{"formula": "orthorhombic BaIr₂B₂", "sg": "Fddd, No. 70", "xc": "r2SCAN meta-GGA", "E_form [eV/atom]": -0.6}
{"formula": "rhombohedral In₂GaNpCl₆", "sg": "R3, No. 146", "xc": "r²SCAN+rVV10", "E above hull [meV per atom]": 124, "cohesive energy [eV/atom]": 3.60, "mass density [g/cm^3]": 4.21, "formation energy with SOC [eV/atom]": -1.466}
{"formula": "monoclinic Li₄CoTiO₆", "sg": "C2, No. 5", "xc": "r²SCAN+U", "E above hull [meV per atom]": 17, "mass density [g/cm^3]": 3.79}
{"formula": "hexagonal Sc₃RhPdPtGa₃", "sg": "P6̄, No. 174", "xc": "r2SCAN meta-GGA", "scandium 3d density of states at the Fermi energy per eV per scandium atom": 0.79, "rhodium 4d density of states at the Fermi energy per eV per rhodium atom": 0.68, "palladium 4d density of states at the Fermi energy per eV per palladium atom": 0.13, "platinum 5d density of states at the Fermi energy per eV per platinum atom": 0.19, "gallium 4s density of states at the Fermi energy per eV per gallium atom": 0.026, "gallium 4p density of states at the Fermi energy per eV per gallium atom": 0.70}
{"formula": "Sc4FePt3", "sg": "P4/mmm", "xc": "r2SCAN meta-GGA", "calculated band gap in the presence of spin-orbit coupling [eV]": 0.00}
{"formula": "monoclinic CaCoZn", "sg": "Cm, No. 8", "xc": "r2SCAN meta-GGA", "E_form [eV/atom]": -0.1}
{"formula": "monoclinic InCr₂F₆", "sg": "C2, No. 5", "xc": "r²SCAN+U", "Neel temperature [K]": 7.8, "magnetic transition temperature (MFA) [K]": 55, "Curie–Weiss temperature [K]": 50, "bandwidth of spin-wave excitations [meV]": 16, "maximum spin wave speed c_max [km s⁻¹]": 0.53}
{"formula": "monoclinic La₈Rh₂Ir₃", "sg": "C2/m, No. 12", "xc": "r2SCAN meta-GGA", "Vzz at the Rh nucleus [×10²¹ V/m²]": -4.44, "ηQ(Rh)": 0.79}
{"formula": "tetragonal Pt₇GaGe₂", "sg": "I4/mmm, No. 139", "xc": "r2SCAN meta-GGA", "bulk modulus B0 [GPa]": 213}
{"formula": "triclinic PbMnNpO₅", "sg": "P1̄, No. 2", "xc": "r²SCAN+U", "hole mass 13° off [011̄] [m0]": 3.9, "hole mass 6° off [011] [m0]": 8.5, "mh* (11° from a*) [m0]": 9.6}
{"formula": "rhombohedral Cu₂MnSn₃S₈", "sg": "R3̄m, No. 166", "xc": "r2SCAN meta-GGA", "dNN(Cu–S) [Å]": 2.28, "dNN(Mn–S) [Å]": 2.55, "dNN(Sn–S) [Å]": 2.57}
{"formula": "hexagonal Sc₆RuTe₂", "sg": "P6̄2m, No. 189", "xc": "r2SCAN meta-GGA", "electron occupation of the 5p subshell per tellurium atom": 4.6, "tellurium 5p band centre (filled states only, Fermi level at zero) [eV]": -4.65}
{"formula": "orthorhombic Ti₄Cr₂Ge₅", "sg": "Ibam, No. 72", "xc": "r2SCAN meta-GGA", "electron occupation of the 4p subshell per germanium atom": 3.0, "germanium 4p band centre (filled states only, Fermi level at zero) [eV]": -3.55}
{"formula": "hexagonal MgAuZn", "sg": "P6̄2m, No. 189", "xc": "r2SCAN meta-GGA", "unsigned quadrupole coupling constant (QCC) of Zn [MHz]": 7.02, "highest-frequency Zn NQR line [MHz]": 2.06}
{"formula": "K2Be2Si3O9", "sg": "P21/c", "xc": "r2SCAN meta-GGA", "b-axis hole effective mass [m0]": 9.0, "hole mass 8° off [101̄] [m0]": 12, "hole mass 2° off [101] [m0]": 16}
{"formula": "monoclinic Gd₄BC₂Br₃", "sg": "P2₁/m, No. 11", "xc": "r2SCAN meta-GGA", "electron occupation of the 5d subshell per gadolinium atom": 1.9, "gadolinium 5d band centre (filled states only, Fermi level at zero) [eV]": -3.30, "electron occupation of the 4f subshell per gadolinium atom": 7.1, "gadolinium 4f band centre (filled states only, Fermi level at zero) [eV]": -5.20, "electron occupation of the 2p subshell per boron atom": 2.3, "electron occupation of the 2p subshell per carbon atom": 3.3}
{"formula": "tetragonal Pd₄Au₄Sn", "sg": "I4/mmm, No. 139", "xc": "r2SCAN meta-GGA", "R at λ = 450 nm [%]": 52, "R at λ = 550 nm [%]": 57, "R at λ = 633 nm [%]": 59, "R at λ = 650 nm [%]": 61}
{"formula": "orthorhombic Sr₃Pd₂As₃", "sg": "Cmcm, No. 63", "xc": "r²SCAN+rVV10", "real dielectric function ε1(633 nm)": 11, "ε″(633 nm)": 10}
{"formula": "tetragonal MnCo₂ZnN", "sg": "P4/mmm, No. 123", "xc": "r2SCAN meta-GGA", "manganese 3d density of states at the Fermi energy per eV per manganese atom": 0.39, "cobalt 3d density of states at the Fermi energy per eV per cobalt atom": 0.89, "zinc 3d density of states at the Fermi energy per eV per zinc atom": 0.015, "nitrogen 2p density of states at the Fermi energy per eV per nitrogen atom": 0.17}
{"formula": "Zr8C3Sb2N3", "sg": "P-3m1", "xc": "r2SCAN meta-GGA", "zirconium 4d density of states at the Fermi energy per eV per zirconium atom": 0.54, "carbon 2p density of states at the Fermi energy per eV per carbon atom": 0.093, "antimony 5s density of states at the Fermi energy per eV per antimony atom": 0.031, "antimony 5p density of states at the Fermi energy per eV per antimony atom": 0.65, "nitrogen 2p density of states at the Fermi energy per eV per nitrogen atom": 0.10}
{"formula": "Ca3GeBr2", "sg": "Immm", "xc": "r²SCAN+rVV10", "E_form [eV/atom]": -1.5}
{"formula": "triclinic C₁₃H₁₃F₃N₂O₄S", "sg": "P1̄, No. 2", "xc": "r²SCAN + spin-orbit coupling", "SOC-corrected r2SCAN band gap [eV]": 2.97}
{"formula": "tetragonal CuCoBr₄", "sg": "I4̄, No. 82", "xc": "r²SCAN+U+rVV10", "net spin moment [μB/atom]": 0.3}
{"formula": "Ti4AuSiC2", "sg": "P-6m2", "xc": "r2SCAN meta-GGA", "electron occupation of the 3d subshell per titanium atom": 2.8, "titanium 3d band centre (filled states only, Fermi level at zero) [eV]": -2.46, "electron occupation of the 5d subshell per gold atom": 9.6, "gold 5d band centre (filled states only, Fermi level at zero) [eV]": -4.76, "electron occupation of the 3p subshell per silicon atom": 2.9, "silicon 3p band centre (filled states only, Fermi level at zero) [eV]": -3.16}
{"formula": "triclinic Ag₂GaTeSe₄", "sg": "P1, No. 1", "xc": "r²SCAN+rVV10", "density of states at the Fermi energy [per eV per atom]": 0.39}
{"formula": "cubic BaSrAgAu", "sg": "F4̄3m, No. 216", "xc": "r2SCAN meta-GGA", "unscreened plasma energy of the conduction electrons [eV]": 4.45, "lowest bulk plasmon energy [eV]": 6.42, "localised surface plasmon Q factor (−ε1/ε2) for 633 nm light": 0.08, "fraction of incident sunlight absorbed by an opaque specimen [%]": 45, "visible light transmittance of a 10 nm film [%]": 50, "average interband ε₂ between 800 and 2500 nm": 16}
{"formula": "monoclinic Zr₂TaC₂", "sg": "C2/c, No. 15", "xc": "r2SCAN meta-GGA", "remark": "metallic, and in good metals electrons carry most of the heat", "electronic thermal conductivity κe at 300 K estimated using the Wiedemann-Franz law [W/m-K]": 29, "ratio of bulk modulus to shear modulus": 1.47, "vl [km s⁻¹]": 6.46, "shear sound velocity [km s⁻¹]": 3.86, "average sound speed v_avg [km s⁻¹]": 4.27, "characteristic Debye temperature Θ [K]": 518, "theoretical minimum κL [W/m-K]": 1.3}
{"formula": "tetragonal Ba₈Si", "sg": "I4/mmm, No. 139", "xc": "r2SCAN meta-GGA", "dNN(Ba–Si) [Å]": 3.54, "nearest-neighbour Ba–Ba distance [Å]": 3.75}
{"formula": "orthorhombic Sc₂Ru₅B₄", "sg": "Pbam, No. 55", "xc": "r2SCAN meta-GGA", "absorption cross section per unit volume of a small sphere in water from 400 to 700 nm [μm²/μm³]": 7.4, "absorption cross section per unit volume of a small sphere in water from 700 to 1350 nm [μm²/μm³]": 2.7}
{"formula": "tetragonal Pu₅Ir₃", "sg": "I4/mcm, No. 140", "xc": "r2SCAN meta-GGA", "N(EF) with SOC [per eV per atom]": 1.40}
{"formula": "trigonal Sc₄Pt₂Cu₃", "sg": "P3̄m1, No. 164", "xc": "r2SCAN meta-GGA", "unscreened plasma energy of the conduction electrons [eV]": 3.62, "minimum unscreened plasma energy over polarizations [eV]": 3.04, "lowest bulk plasmon energy [eV]": 12.82, "localised surface plasmon Q factor (−ε1/ε2) for 633 nm light": 0.60, "fraction of incident sunlight absorbed by an opaque specimen [%]": 38, "visible light transmittance of a 10 nm film [%]": 40}
{"formula": "orthorhombic CuRuF₇", "sg": "Imma, No. 74", "xc": "r2SCAN meta-GGA", "rate of change of the band gap with pressure [meV/GPa]": -47.2, "calculated volume deformation potential of the band gap aV [eV]": 0.48, "calculated aV (lowest direct gap) [eV]": 0.74, "log-log slope of magnetic moment versus volume": 0.05, "bulk modulus [GPa]": 10.2}